DFT results

HISS predicts that C_O-H complex near the a-HfO2/a-InGaZnO4 interface (3.1 Å deep in a-InGaZnO4, measured from interface 1) (remark: one site in one model; one charge is only metastable; the passivant doesn't stay bonded at the defect; includes a wider rearrangement of the stack; its depth differs with its charge; the same calculation in HSE06 missed its lab check) has a transition level above valence band of amorphous InGaZnO4 (+3/+2) of 4.86 eV.
rev-vdW-DF2 predicts that adsorbed PF on the Mo–Si-terminated t-MoSi2(110) surface (t = tetragonal) has a shortest bond from adsorbate P to surface Si of 2.22 Å, a shortest bond from adsorbate P to surface Mo of 2.73 Å and a F-P bond length within the adsorbate of 1.63 Å.